First-principles data

With r2SCAN, we obtain for SrMg2F6 (P-31m, No. 162) an energy above the ground-state hull of 21 meV atom⁻¹, a cohesive energy per atom of 5.11 eV/atom and a density of 3.39 g/cm³.

With r2SCAN, we obtain for Sr2Zn3As2O2 (I4/mmm) an energy above the ground-state hull of 0.0 meV atom⁻¹, a cohesive energy per atom of 3.65 eV/atom and a density of 5.81 g/cm³.

Calculations on ordered GaAl2O5 (Pnnm, No. 58) with r2SCAN yield an energy above the ground-state hull of 111 meV atom⁻¹, a cohesive energy per atom of 5.64 eV/atom and a density of 3.52 g/cm³.

Calculations on CuMg31O32 (Pm-3m) with r2SCAN yield an energy above the ground-state hull of 9 meV atom⁻¹, a cohesive energy per atom of 5.20 eV/atom and a density of 3.71 g/cm³.